Calculated properties

r²SCAN run on rhombohedral YOF (R3̄m, #166) finished: gap slope with pressure = 13.1 meV/GPa, computed gap slope with log volume = -1.92 eV, computed least direct gap slope with log volume = -1.92 eV, hydrostatic bulk modulus = 146 GPa
r²SCAN run on tetragonal GaZn₂RuSr (P4/mmm, #123) finished: unscreened plasma energy of free electrons = 4.19 eV, least unscreened plasma energy over polarisations = 3.80 eV, lowest plasmon = 12.36 eV, interband onset = 0.60 eV, sunlight absorbed by an opaque piece = 59 %, daylight through a 10 nm film = 42 %
r2SCAN+U run on MgCoSi2O6 (C2/c) finished: electrons per atom (filled shells, Co 3d) = 7.2, band centre from the valence band top (filled shells, Co 3d) = -2.33 eV, electrons per atom (filled shells, Si 3p) = 0.9, band centre from the valence band top (filled shells, Si 3p) = -5.60 eV, electrons per atom (filled shells, O 2p) = 5.2, band centre from the valence band top (filled shells, O 2p) = -3.86 eV
r2SCAN + spin-orbit coupling run on monoclinic TiRbCsS₃ (C2/m, #12) finished: valence spin splitting = 0.00 meV, valence spin splitting coefficient α = 0.00 eV Å, conduction spin splitting = 0.00 meV, conduction spin splitting coefficient α = 0.00 eV Å
HSE06 run on TlScSe2 (R-3m) finished: computed band gap = 1.02 eV
HSE06 run on orthorhombic GaFrO₂ (Ima2, #46) finished: computed band gap = 4.51 eV
r²SCAN run on NiZn8 (I4/mmm) finished: mean Bader basin volume (Ni) = 13.2 Å³, mean Bader basin volume (Zn) = 13.3 Å³
r²SCAN run on tetragonal Ni₉MgSb₂ (P4/mmm, #123) finished: computed band gap = 0.00 eV
r2SCAN+U run on monoclinic MoLi₂O₃ (C2/m, #12) finished: field gradient Vzz (Mo) = -7.51 ×10²¹ V/m², field gradient's asymmetry (Mo) = 0.06, quadrupole coupling size (Mo) = 3.99 MHz, highest NQR line (Mo) = 1.20 MHz
r²SCAN run on orthorhombic CeAsSe (Pnma, #62) finished: mean interband ε2 from 800 to 2500 nm = 3.2
r²SCAN run on tetragonal Ni₄HfMg₃ (P4/mmm, #123) finished: nearest neighbours (Hf–Ni) = 2.64 Å, nearest neighbours (Mg–Ni) = 2.64 Å
r²SCAN run on orthorhombic Sn₂Ga₃Mg₈ (Cmmm, #65) finished: formation energy = -0.14 eV/atom
HSE06 run on orthorhombic CrGa₂SbO₈ (Cmmm, #65) finished: sizes of the largest moments within atomic spheres (Cr) = 1.08 μB, sizes of the largest moments within atomic spheres (O) = 0.12 μB
r²SCAN run on tetragonal Fe₂TaZr (P4/mmm, #123) finished: permittivity at 633 nm (ε1) = 3.8, permittivity at 633 nm (ε2) = 27
r²SCAN run on K3RhV2O8 (P-3m1) finished: nearest neighbours (V–O) = 1.65 Å, nearest neighbours (Rh–O) = 2.02 Å, nearest neighbours (K–O) = 2.57 Å
r²SCAN run on tetragonal Ir₃Co (P4/mmm, #123) finished: resistivity times mean free path along worst axis = 7.45 ×10⁻¹⁶ Ω m², spin polarisation of current = -9 %
r²SCAN run on hexagonal IrTc (P6̄m2, #187) finished: mean Bader basin volume (Tc) = 13.0 Å³, mean Bader basin volume (Ir) = 15.2 Å³
r²SCAN run on trigonal AlMo₂ (P3̄m1, #164) finished: states at the Fermi level per eV per atom of its element (Mo 4d) = 0.58, states at the Fermi level per eV per atom of its element (Al 3p) = 0.15
r2SCAN+rVV10 run on Bi2Te (P-3m1) finished: permittivity at 633 nm (ε1) = 5.5, permittivity at 633 nm (ε2) = 50
r²SCAN run on tetragonal Ga₂Ni₂La (I4/mmm, #139) (remark: elastically unstable) finished: elastic constant (C11) = 148 GPa, elastic constant (C12) = 68.0 GPa, elastic constant (C13) = 91.0 GPa, elastic constant (C33) = 145 GPa, elastic constant (C44) = 45.2 GPa, elastic constant (C66) = -7.2 GPa
r²SCAN run on hexagonal Sn₃Au₆Sr₂ (P6̄2m, #189) finished: field gradient Vzz (Sr) = 1.09 ×10²¹ V/m², field gradient's asymmetry (Sr) = 0.00, quadrupole coupling size (Sr) = 8.02 MHz, highest NQR line (Sr) = 1.34 MHz, field gradient Vzz (Sn) = 2.81 ×10²¹ V/m², field gradient's asymmetry (Sn) = 0.92
r²SCAN run on Pt3AlB (R-3c) finished: colour CIELAB (L*) = 76, colour CIELAB (a*) = -1, colour CIELAB (b*) = -1, colour CIELAB (C*) = 1
r²SCAN run on TaNbO5 (Pnma) finished: cohesive energy with spin-orbit coupling = 6.91 eV/atom
r²SCAN run on orthorhombic IrPdCuS₄ (Imma, #74) finished: sunlight absorbed by an opaque piece = 58 %, daylight through a 10 nm film = 42 %, width of hyperbolic range = 0.00 eV, mean interband ε2 from 800 to 2500 nm = 16